DFT results

1. Cu2CrSe4 (I-42m), +2% uniaxial strain along [001]: DFT (LDA) (remark: doubtful: the gap is so narrow that the bands may be crossed or inverted) computed energy gap 0.07 eV
2. rhombohedral AlIn6As6P (No. 160), biaxial ε∥ = -1%, (0001) plane: DFT-r2SCAN ΔE vs. the undeformed cell 2.302 meV per atom, ⟨σ∥⟩ (tension positive) -1.363 GPa
3. C8H4N2S2 (P21/c), at 6 GPa: r²SCAN+D3(BJ) direction-averaged hole mass mh (harmonic mean) 1.615 m_e
4. trigonal MoWSe6 (No. 156): mBEEF (remark: doubtful: it includes the strain energy of another functional's geometry) ΔEf 0.25 eV per atom